Calculated properties

Crystal  Symmetry  System  Functional  Energy relative to the unstrained structure [meV per atom]  avg. in-plane stress (+ = tension) [GPa]
Au2CuSn3  Cmc21  +1% biaxial strain in the (001) plane  PET-OMAD-S (machine-learned potential)  1.721  1.299